Calculations on tetragonal Hg₃SSe₂ in #119 with DFT-r2SCAN yield a lowest optical phonon at the zone centre (negative if imaginary) of 15.63 cm⁻¹.